Calculated properties

YScMn2Ge2C [Cm, No. 8] was studied in r2SCAN (remark: metallic, and in good metals electrons carry most of the heat), where its ratio of bulk to shear moduli (K/G) equals 1.63, its longitudinal acoustic velocity equals 5.54 km/s, its transverse elastic wave velocity v_t equals 3.22 km/s, its average acoustic velocity equals 3.57 km/s, its Debye temperature equals 419 K and its minimum lattice thermal conductivity equals 1.0 W/mK.